AlN (wurtzite), Sc content 8.33% of cation sites ((0001) film, -1% biaxial strain, one Al44Sc4N48 SQS) was studied in HSE06 on r²SCAN+rVV10 geometries (remark: this method missed its lab check), where its calculated band gap (counting any defect levels) equals 5.68 eV.

aluminum substituted for silicon at the (114)[1-10] symmetrical tilt grain boundary in C11b-structured WSi2 (one solute per 0.82 nm² of GB, occupying the Si site that is most compressed) was studied in r²SCAN (remark: not checked against measurements), where its segregation energy from a substitutional site in bulk WSi2 (negative if bound) equals 0.13 eV.

Within rev-vdW-DF2, atomic O on the Al-terminated θ-CuAl2(001) surface (least strongly bound atom of the O adlayer (9.6 nm⁻², 7 per cell), lowest-energy site, other adatoms remaining on the surface) (remark: the layer reconstructs the surface, and other reconstructions may be lower) is found to have a height of O above the clean surface's top atoms of 1.30 Å, a distance from O to the nearest Al of 1.80 Å, a distance from O to the nearest other O of the layer of 2.41 Å and a Bader charge of O of -1.66 e.

A freestanding [100]-oriented nanowire, 1.65 nm in diameter, of tetragonal molybdenum disilicide (space group I4/mmm, No. 139) (modeled as a periodic Mo17Si34 cell of 51 atoms) was studied in PBEsol on rescaled r²SCAN geometries (remark: not checked against measurements), where its excess energy over the bulk crystal (0 K) equals 0.556 eV/atom and its excess energy per nominal surface area (0 K) equals 2.76 J/m².

the gas-phase reaction [BCl2(OMe)]2 → 2 BCl2(OMe) was studied in PBE0-D3(BJ) (remark: not checked against measurements), where its dissociation enthalpy at 298 K equals 36.1 kJ/mol and its reaction entropy at 298 K and 1 bar equals 213 J/(mol K).

Within r²SCAN with HSE06 band edges + a hydrogenic model with r²SCAN's band mass, a silicon dopant on an indium site in wurtzite indium nitride (remark: an unsure finite-size correction; this method missed its lab check) is found to have a transition level above valence band (+1/0) of 0.67 eV and a transition level below conduction band (+1/0) of 0.01 eV.

dissociative electron ionisation of an isolated Cl2O molecule giving neutral ClO, Cl⁺ and 2 outgoing electrons was studied in CCSD(T)//ωB97X-D3(BJ) (remark: not checked against measurements), where its thermochemical threshold energy at 0 K equals 14.33 eV.

Within r²SCAN+rVV10//rev-vdW-DF2, the reaction Ti(N(CH3)2)2Cl2* + Si* → Ti(N(CH3)2)2Cl* + SiCl* on Si-terminated C54-TiSi2(111) (remark: this method puts whole depositions too far uphill; the surface itself rearranges) is found to have a reaction energy (each species adsorbed separately) of 0.57 eV.

Within transition-state theory on HSE06-D3(BJ)//r²SCAN+rVV10, the reaction O-H* + Ru(acac)2(CO)2 → O-Ru(acac)(CO)2* + Hacac (Ru(acac)2(CO)2 = bis(acetylacetonato)dicarbonylruthenium) at a full inhibitor layer of acetic acid (bound by AcOH + OH* → C2H3O2* + H2O; 3.4 per nm²), less one molecule per cell, on amorphous SiO2 film surface with an areal OH density of 4.1/nm² (A = 1.45 nm², P = 10 Pa) (remark: not checked against measurements; one patch of a glass that a learned potential made; the slab has a lower form; with estimated vibrations) is found to have a Arrhenius activation energy of the reaction from the adsorbed state (250 °C) of 1.32 eV, a log10 of the rate constant of the reaction from the adsorbed state in s⁻¹ (250 °C) of -1.4, a log10 of the reverse rate constant in s⁻¹ (250 °C) of 7.6, a Arrhenius activation energy of desorption of the gaseous product (250 °C) of 0.68 eV, a log10 of the rate constant of desorption of the gaseous product in s⁻¹ (250 °C) of 12.3 and a log10 of the reaction probability per collision (250 °C) of -10.9.

A surface Hf atom (bonded to 6 O, and to O of the adsorbate; 1.6 Å below the adsorbate-free surface's top heavy atom; one of 2 alike) beside the adsorbed product of the step O-H* + Si(OEt)4 → O-Si(OEt)3* + EtOH on hydroxylated m-HfO2(-111) slab with 2.3 singly coordinated and 2.3 bridge-bonded OH groups per nm² of surface (adsorbed at a surface density of 0.76 × 10¹⁴ per cm²) was studied in r²SCAN on r²SCAN+rVV10 geometries (remark: the product may have lower forms), where its Bader charge of Hf (ground state) equals 2.68 e and its Bader charge of Hf (with the core hole, counting its charge) equals 2.83 e.

Within r²SCAN+rVV10, polar orthorhombic HfO2 (space group 29) with cation-site Sc at 18.8% and compensating O vacancies on 4.69% of the O sublattice (stress-free, one Hf26Sc6O61 SQS, monodomain, 1 = long axis, 3 = polarization direction with fluorite as the nonpolar reference) (remark: the polar phase is strongly distorted; a more distorted form of the stress-free polar phase is lower; functionals disagree widely) is found to have a clamped-ion piezoelectric constant e33 of 0.44 C/m² and an internal-strain part of the piezoelectric constant e33 of 0.33 C/m².

Within ωB97M-V//r²SCAN+rVV10, the reaction Zr* + TMEDA(g) → Zr(TMEDA)* (TMEDA = tetramethylethylenediamine) at a top Zr atom (originally bonded to 6 F) on β-ZrF4(-111) slab (1.80 nm² surface cell) (remark: not checked against measurements) is found to have a reaction energy of the ligand's uptake of -1.82 eV.

Within r²SCAN, a Zn atom (bonded to 4 O; 2.45 Å from the defect) at interstitial H (charge +1; as a hydroxyl; nearest metals Zn at 2.4 Å, Zn at 2.4 Å, Zn at 2.4 Å, Zn at 2.5 Å and Zn at 2.5 Å) in amorphous In-Zn oxide (In:Zn = 1:5) (remark: not checked against measurements; a learned potential made the glass; without the cell's charged background, about 0.2 eV higher per unit of positive charge; with the core hole its sign may differ) is found to have an initial-state Zn 1s binding-energy shift (relative to its element's mean in the defect-free film) of 0.36 eV and an initial-state Zn 1s binding-energy shift (relative to the same atom without the defect) of 0.04 eV.

Within optB88-vdW on rev-vdW-DF2 geometries, an ordered monolayer of the phosphonic acid C8H19O3P (R-PO(OH)2 → RPO3* + H2, R = octyl) on bare Cu(111) (4.55 molecules per nm², 1 per cell) (remark: not checked against measurements) is found to have a reaction energy per molecule (from the uncoated surface and the gas, negative if favourable) of -1.67 eV.

Within ωB97M-V//r²SCAN+rVV10, Cl2 on Cl-terminated Si0.5Ge0.5(100)-(2×1), with one Cl per dimer atom (molecular adsorption, coverage 0.82 nm⁻²) (remark: not checked against measurements; one random arrangement of the alloy; at best metastable, as a reacted form is lower in r2SCAN+rVV10) is found to have an adsorption energy (negative if bound) of -0.19 eV.

Within B2GP-PLYP-D3(BJ)//ωB97X-D3(BJ), the gas-phase ion-pair formation e⁻ + thd → (CH3)3CCCHC(O)C(CH3)3⁺ + O⁻ + e⁻ (parent molecule: the neutral radical of the 2,2,6,6-tetramethyl-3,5-heptanedionato ligand) (remark: not checked against measurements) is found to have a thermochemical threshold energy at 0 K of 10.71 eV.

the chromium–iron neutral-atom pair in isolation (lowest electronic state found, unrestricted calculation) was studied in scalar-relativistic r²SCAN, where its expectation value of S² (1.8 Å apart) equals 4.03 and its expectation value of S² (2 Å apart) equals 4.68.

Within PBEsol ΔSCF on r²SCAN+rVV10 geometries, a surface Al atom (bonded to F and 3 O; 1.6 Å below the adsorbate-free surface's top heavy atom) beside intact adsorbed AlMe3 on amorphous Al2O3 surface with F at an areal density of 7.2 atoms/nm² (adsorbed at a surface density of 0.90 × 10¹⁴ per cm²) (remark: its lab check passed, but had no case like this; one small patch, and a learned potential made the glass; the surface is metastable, as it has a lower form; partly dissociated, with a bond stretched by over 18%; at best metastable, as a reacted form is lower; a bond of the surface opens) is found to have a core-level Al 2p3/2 binding-energy shift (relative to the substrate's own line) of -0.06 eV.

Within HSE06, an arsenic dopant on a silicon site in alpha-silicon nitride (Wyckoff position 6c, coordinated by 4 N at an average distance of 1.74 Å) (remark: the host's gap may be too narrow; this method missed its lab check) is found to have a transition level above valence band (+1/-1) of 3.44 eV, a transition level below conduction band (+1/-1) of 2.69 eV, a transition level above valence band (-1/-3) of 5.14 eV and a transition level below conduction band (-1/-3) of 0.99 eV.

Within r²SCAN, an In atom (bonded to 5 O; 3.31 Å from the defect) at an O vacancy (charge 0; the missing O was bonded to 1 In, 1 Ga and 2 Zn; nearest metals Ga at 1.7 Å, Zn at 1.8 Å, Zn at 2.3 Å, In at 2.4 Å and Zn at 3.2 Å) in non-crystalline InGaZnO4 (remark: not checked against measurements; a learned potential made the glass; with the core hole its sign may differ) is found to have an initial-state In 1s binding-energy shift (relative to its element's mean in the defect-free film) of -0.14 eV and an initial-state In 1s binding-energy shift (relative to the same atom without the defect) of -0.10 eV.

Within r²SCAN, monoclinic (P21/c) ZrO2 with Gd on 12.5% of the cation sites and Nb on 12.5% of the cation sites (stress-free, one quasi-random Zr24Gd4Nb4O64 cell) is found to have a mean static permittivity (at fixed strain) of 22.1, a lowest principal static permittivity (at fixed strain) of 17.5, a middle principal static permittivity (at fixed strain) of 23.2 and a highest principal static permittivity (at fixed strain) of 25.5.

an O vacancy in amorphous In-Ga-Zn oxide (In:Ga:Zn = 2:1:3) (162-atom sample no. 7) was studied in r²SCAN (remark: a learned potential made the glass; not checked against measurements), where its mean energy over all O sites, relative to the most stable form found (charge +2, each only locally relaxed) equals 1.52 eV and its standard deviation of the energy over all O sites (charge +2, each only locally relaxed) equals 0.67 eV.

Within r²SCAN ΔSCF on r²SCAN+rVV10 geometries, a Si atom (bonded to O and 3 C) of intact adsorbed SiMe3(OEt) on clean (110) surface of molybdenum (adsorbed at a surface density of 0.89 × 10¹⁴ per cm²) (remark: its lab check passed, but had no case like this; the hole is probably overscreened in this small cell) is found to have a core-level Si 2p3/2 binding energy (from the Fermi level, calibrated to one measured line) of 101.71 eV.

Pca2_1 ZrO2:(Y,Si) with 12.5% Y and 6.25% Si on the cation sublattice and 3.12% charge-compensating V_O on the O sublattice (σ = 0, Zr26Y4Si2O62 SQS (one configuration), lowest path found for P reversal of 32 f.u., no constraint on the path) was studied in HSE06 on r²SCAN+rVV10 geometries (remark: not checked against measurements), where its switching barrier equals 84.2 meV per formula unit.